Calculated properties

The reaction GeH3SiH3(g) → GeH3* + SiH3* (dissociative adsorption; GeH3 goes to the Si adatom and SiH3 to the Si rest atom) at an adatom and the nearest rest atom (bare Si and bare Si) on clean Si(111)-2×2 with adatoms (1.54 nm² cell) was studied in transition-state theory on HSE06-D3(BJ)//r2SCAN+rVV10 (remark: r2SCAN+rVV10 missed its lab check on barriers), where its log₁₀ of the rate of crossing the barrier from the gas, per free site, in s⁻¹, at p = 1 Torr and T = 400 °C equals 1.9, its log₁₀ of the rate of crossing the barrier from the gas, per free site, in s⁻¹, at p = 1 Torr and T = 600 °C equals 1.9, its log₁₀ of the rate of crossing the barrier from the gas, per free site, in s⁻¹, at p = 1 Torr and T = 800 °C equals 1.9, its log₁₀ of the rate of crossing the barrier from the gas, per free site, in s⁻¹, at p = 1 Torr and T = 1000 °C equals 2.0, its log10 k_ads→TS (k in s⁻¹) at 400 °C equals 8.1 and its log10 k_ads→TS (k in s⁻¹) at 600 °C equals 8.8.

Within r2SCAN+rVV10//rev-vdW-DF2, SiH2I2* → SiHI2* + H* over Si-terminated NbSi2(10-12) in the presence of 3.9 N(CH3)2 per nm² (1.53 nm² cell) (remark: the same calculation in rev-vdW-DF2 missed its lab check on clean surfaces' barriers; an adsorbed state may be short-lived; it may split as it lands; the surface itself rearranges; the layer rearranges into a higher form than its reference, and a lower one may exist; only an estimate, as no saddle converged) is found to have an ETS − EIS, with the adsorbed reactant as initial state of 0.33 eV.

Within binary-encounter-Bethe (BEB) theory on G0W0 levels//ωB97X-D3(BJ), gaseous CrOCl2 (name: dichlorooxochromium) (remark: not checked against measurements) is found to have a total electron ionization (EI) cross-section maximum of 11.2 Å² and an E(σ_max) for electron-impact ionization of 80 eV.

Within optB88-vdW//rev-vdW-DF2, the reaction Ru(tmm)(CO)3* → Ru(CO)3* + tmm* on Ru(10-15) precovered with 8.9 NH per nm² (1.69 nm² cell, tmm: trimethylenemethane) (remark: the same calculation in rev-vdW-DF2 missed its lab check on clean surfaces' barriers; no saddle, as the path falls straight to the products) is found to have an activation energy along the proposed path, from the adsorbed reactant of 0.06 eV and an apparent barrier along the proposed path, referenced to the gas-phase reactant of -1.78 eV.

The point defect Zn_i in corundum-type Ga2O3 (charge +2, no free-carrier scattering, 1e20 defects/cm³, averaged over directions) was studied in HSE06 (partly with r2SCAN force constants) + T-matrix and Boltzmann transport (remark: the same calculation in r2SCAN missed its lab check on dopants that give free carriers; the defect's scattering is probably a little low), where its relative decrease in lattice thermal conductivity κL at room temperature equals 19 % and its increase in inverse thermal conductivity at room temperature equals 16 m K/kW.

Within G₀W₀@r2SCAN + r2SCAN relaxation energies, the point defect Ta_i in AlInP2 in P-4m2, #115 (remark: a lower state may be missing; spin-orbit coupling matters here, and is left out; less sure for a partly filled d or f shell; a charge may not be stable; not converged with the cell's size; not checked against measurements) is found to have a (0/−) charge transition level above the VBM of 2.32 eV.

A C atom (in C10H10Ni; bonded to H and 2 C, and to C of the surface) of reacted NiCp2 (turned into C11H13Ni (with CH3 from the slab, on Si)) on α-cristobalite SiO2(101) with 2.4 OSiMe3 and 2.4 OH per nm² (coverage 0.61 per nm²) was studied in HSE06 ΔSCF on r2SCAN+rVV10 geometries (remark: its lab check passed, but had no case like this; one of several forms of this termination; other products may be lower), where its C 1s binding energy (referenced to the vacuum level of the adsorbate-free surface, calibrated to one measured line) equals 289.57 eV.

a free-standing (-111) film of 6 cation layers cut from monoclinic (P21/c) HfO2 (bare, doped with 2 Sm for Hf and 1 O vacancy per 44 Å² cell, dopants in the middle layers) was studied in r2SCAN+rVV10 (remark: not checked against measurements), where its mean Δ bond vector, doped vs undoped, cation layer 1 from the surface, symmetrized over both faces equals 0.09 Å, its mean Δ bond vector, doped vs undoped, cation layer 2 from the surface, symmetrized over both faces equals 0.13 Å and its mean Δ bond vector, doped vs undoped, cation layer 3 from the surface, symmetrized over both faces equals 0.30 Å.

an undercoordinated Si atom with three O neighbours near the interface in model 2 of SiO2 on Si(001) (2.6 Å into the amorphous SiO2 from interface 1, total charge 0, reaction: Si-H + H2S → Si-SH + H2) was studied in HSE06 hybrid DFT (remark: one path at one site in one model; not checked against measurements), where its energy difference between final and initial states, E_f − Ei equals 0.24 eV.

An O atom (bonded to 3 Al at 1.77 to 1.97 Å; 2.3 Å from the defect's centre; 5.2 Å into the amorphous Al2O3 from the interface) at an O vacancy (charge +2; 6.7 Å into the amorphous Al2O3 from the interface) in a stack of Al2O3/Si(001) stack was studied in HSE06 ΔSCF (remark: atoms' shifts narrowly missed their lab check; one small model of the interface; includes a wider rearrangement of the stack; atoms move off their sites), where its O 1s XPS peak shift toward higher binding energy from the average position inside the amorphous Al2O3 before the defect is introduced equals 0.15 eV.

The band of the antisymmetric C-H stretch of CH3 bonded to C (the 3rd highest in wavenumber of 3 such; one mode per cell) at the reacting site after the step ZnEt2 → ZnEt* + Et* on clean Mo(110) (1.1 nm² cell) was studied in rev-vdW-DF2 (remark: the product may have lower forms), where its mean length of the bonds involved in the stretch equals 1.106 Å.

The Sr_Hf-S_O associate in monoclinic HfO2 in P2_1/c, #14 (charge +1, spin 1/2, on the O site with 3 Hf at a mean 2.08 Å, about C1 symmetry, nucleus: O with 3 Hf at 2.04 to 2.13 Å, 2.55 Å from the atom with the most spin) was studied in HSE06 hybrid DFT (remark: this charge is never the stable one), where its isotropic ¹⁷O HFCC equals -18.2 MHz, its electron–nuclear dipolar coupling constant T for ¹⁷O (A∥ = A_iso + 2T) equals -9.11 MHz, its nuclear quadrupole coupling constant of ¹⁷O equals 1.00 MHz, its nuclear quadrupole coupling asymmetry η equals 0.46, its local spin population from Voronoi analysis equals 0.057 electrons and its spin-up minus spin-down s occupation in the atom's PAW sphere equals 0.002 electrons.

a vacuum-separated HfO2 (111) slab containing 6 cation planes and constructed from the non-centrosymmetric orthorhombic structure (space group Pca2_1) (polar axis c, 1×2 cell, with 2 × (OH⁻ added on the positive face and H⁺ added on the negative face), doped with 2 La for Hf and 1 O vacancy per 90 Å² cell, dopants in the middle layers) was studied in one-shot HSE06 on r2SCAN+rVV10 orbitals and geometries (remark: not checked against measurements; sensitive to the arrangement of H; the k-mesh can miss a band edge), where its ionization energy (IE) of the surface toward which the polarization points equals 6.44 eV, its ionization energy of the negative polar surface equals 7.05 eV, its electron affinity (positive polarization face) equals 1.43 eV, its electron affinity χ of the negatively poled surface equals 2.03 eV and its computed VBM–CBM gap (counting any surface states) equals 5.02 eV.

Within LC-ωPBE-D3(BJ)/SMD//B3LYP-D4, the aqueous cleavage of the Si-O bond of Si(OH)2-O in the ring Si(OH)2O(SiH2O) (a cluster model of strained SiO2) by HF with HCl (3 further explicit waters, etchant at 1 mol/L, its parts already together, associative path) (remark: this method missed its lab check) is found to have a Gibbs free energy of association of the separated reactants into the reactant complex at 25 °C of 16.7 kJ mol⁻¹, a first transition-state free energy referenced to the reactants at infinite separation (silicon–fluorine bond formation, 25 °C) of 31.3 kJ mol⁻¹ and a ΔG(separated reactants → product complex) at 25 °C of -102.6 kJ mol⁻¹.

The reaction P-O + CH3OH → P-OCH3 + H-O of one molecule with one P-O bond in borophosphosilicate glass (Si28B6P4O75, B:P:Si = 3:2:14) (lowest found in a search over such bonds) was studied in rev-vdW-DF2 on r2SCAN+rVV10 geometries (remark: the same calculation in r2SCAN+rVV10 missed its lab check on reaction energies; the glass is a bond-switching model), where its ΔrE relative to the infinitely separated molecule and glass, negative if exoergic equals -0.67 eV.

The H_i-Sn_Ga associate in wurtzite GaN in P6_3mc, #186 (charge +1, spin 1/2, about Cs symmetry, nucleus: Ga with 4 N at 1.93 to 1.95 Å, 3.27 Å from the atom with the most spin, mean of 2 alike) was studied in HSE06 hybrid DFT (remark: this charge is never the stable one; the isotropic part lacks core polarization), where its Fermi contact term for ⁶⁹Ga equals 31.9 MHz and its ⁶⁹Ga anisotropic hyperfine parameter b (A∥ = a + 2b) equals 3.07 MHz.

Within RPBE//rev-vdW-DF2, the Al–CH3 scission step Al[MeC(NMe)2](CH3)* → Al[MeC(NMe)2]* + CH3* on RuAl(110) (Al/Ru-terminated) (Me-amd: N,N'-dimethylacetamidinate) (remark: this method puts whole depositions too far uphill) is found to have a reaction energy with each species adsorbed separately of -0.34 eV.

Within r2SCAN ΔSCF, an In atom (with a share of the trapped electrons; neighbours O at 2.28, 2.30, 2.31 and 2.40 Å; nearest metal Ga at 2.81 Å; 3.18 Å from the defect) at interstitial H (charge -1; as a hydroxyl; nearest metals Zn at 2.7 Å, Ga at 2.7 Å, Ga at 2.9 Å, In at 2.9 Å and Ga at 3.2 Å) in amorphous 1:3:2 indium-gallium-zinc oxide (remark: not checked against measurements; a learned potential made the glass; metals trap two of the electrons, and in HSE06 such forms are almost never as stable as charge +1; without the cell's charged background, about 0.2 eV higher per unit of positive charge) is found to have an In 3d BE shift vs. mean In BE of the defect-free film of -0.34 eV.

Rh(C2H4)2(acac) adsorbed on Rh(111) precovered with 5.1 C2H5 per nm² (1.57 nm² cell, acac: acetylacetonate) was studied in RPBE//rev-vdW-DF2 (remark: the same calculation in rev-vdW-DF2 missed its lab check on clean surfaces; it may split as it lands; it binds differently on the clean surface), where its adsorption energy relative to that on the clean surface (positive = destabilized) equals -0.08 eV.

Within r2SCAN meta-GGA, Ho-doped, O-deficient tetragonal HfO2 (P42/nmc) with Ho on 18.8% of cation sites and compensating vacancies on 4.69% of O sites (stress-free, one quasi-random Hf26Ho6O61 cell) (remark: not checked against measurements; the tetragonal cell is distorted, and is tetragonal only on average; nearer to cubic than to tetragonal) is found to have a minimum pseudocubic lattice parameter of 5.120 Å, an intermediate edge length of the pseudocubic cell of 5.128 Å and a largest pseudocubic lattice parameter of 5.156 Å.

Be on Al's site next to C on N's site in wurtzite AlN in P63mc (charge 0) was studied in r2SCAN meta-GGA (remark: such values missed their lab check, which had only other elements), where its Al 2p ΔBE (initial state, defective minus perfect crystal, 3-atom average at 2.5 Å from the defect center) equals -0.35 eV, its Al 2p ΔBE (initial state, defective minus perfect crystal, 3-atom average at 3.8 Å from the defect center) equals 0.04 eV and its initial-state Al 2p BE shift vs. pristine bulk (one atom, 4.1 Å from defect center) equals 0.15 eV.

An O atom (bonded to 2 In and 1 Ga; to 1 In and 2 Ga without the defect; 1.81 Å from the defect) at an O vacancy with one H 3.7 Å away (charge -1; as H on metal; the missing O was bonded to 1 In and 2 Ga; the metals nearest to the vacant site are In at 1.5 Å, In at 2.0 Å, In at 2.4 Å, In at 3.3 Å and Ga at 3.3 Å) in amorphous In-Ga-O with In:Ga = 1:1 was studied in r2SCAN meta-GGA (remark: such values missed their lab check; a learned potential made the glass; it may ionize in a larger cell; metals trap two of the electrons, and in HSE06 such forms are almost never as stable as charge +1), where its C_Q(¹⁷O) equals 5.25 MHz and its asymmetry parameter of the nuclear quadrupole interaction equals 0.40.

Within r2SCAN ΔSCF on r2SCAN+rVV10 geometries, an N atom (in H3N2; bonded to H and N, and to Ga of the surface) of the adsorbed product of the step N2H4 → NHNH2* + H* (N2H4 dissociates at a bond to H) on bare GaAs (110) substrate (coverage 0.74 per nm²) (remark: not checked against measurements; the product may have lower forms) is found to have a ΔEB(N 1s) relative to N coordinated by 2 H and one N in N2H4 gas of -2.67 eV, a ΔBE_initial-state(N 1s) vs. N bonded to 2 H and N in N2H4(g) of 0.62 eV and a N 1s BE shift due to final-state effects (ref. N bound to 2 H and N in N2H4 vapour) of -3.29 eV.

The reaction As-Se + NH3 → As-NH2 + H-Se of one molecule with one As-Se bond in As2Se3 (amorphous) (at one 2.46 Å bond picked for a low transition state, with the attacked As bonded to 3 Se, and the leaving Se to 2 As at an angle of 91° to the bond) was studied in PBE0-D3(BJ) on r2SCAN+rVV10 geometries (remark: a learned potential made the glass), where its computed Eg (Γ point, unreacted cell without the molecule) equals 2.72 eV, its computed band gap Eg of the simulation cell (Γ point, pre-reactive complex) equals 2.71 eV, its computed Eg(Γ) at the transition state equals 2.59 eV and its computed cell bandgap at the Γ point after the reaction equals 2.68 eV.